DFT results

r2SCAN meta-GGA predicts that one additional N atom incorporated in an amorphous Ti₄₂Si₈N₅₀ matrix (in one cell, at the highest saddle of the easiest endless path, with nearby atoms Ti 1.94, Si 2.01, Ti 2.06 Å away) (remark: a learned potential made the glass) has an imaginary vibrational frequency of N in the fixed host (lowest of three modes) of 102 cm⁻¹, a N vibrational frequency (host atoms fixed, middle of three modes) of 444 cm⁻¹ and a highest of the three N vibrational frequencies with host atoms fixed of 523 cm⁻¹.
r2SCAN meta-GGA predicts that an extra N atom in amorphous TaN (in one cell, at the highest saddle of the easiest endless path, with nearby atoms Ta 1.96, Ta 2.29, Ta 2.36 Å away) (remark: a learned potential made the glass) has an imaginary vibrational frequency of N in the fixed host (lowest of three modes) of 323 cm⁻¹, a N vibrational frequency (host atoms fixed, middle of three modes) of 419 cm⁻¹ and a highest of the three N vibrational frequencies with host atoms fixed of 666 cm⁻¹.